First-principles data

transition-state theory on HSE06-D3(BJ)//r²SCAN+rVV10 with a CCSD(T) cluster correction run on α-SiO2 (quartz) (10-10) with 7.6 vicinal Si–OH per nm², etch step (*O)3Si(OH) + HF(g) + H2O(g) → (*O)3SiF + H2O(g) + H2O(g) (HF replacing OH, with H2O as the proton's relay), 1.31 nm² cell (remark: r2SCAN+rVV10 missed its lab check on barriers; the saddle may be that of another motion; this method's largest rise lies between other states) finished: log10 of the rate constant in s⁻¹ for passage from the adsorbed state through the TS at 25 °C = -7.6, log10 of the rate constant in s⁻¹ for passage from the adsorbed state through the TS at 250 °C = 1.4, log10 of the rate constant in s⁻¹ for passage from the adsorbed state through the TS at 600 °C = 6.2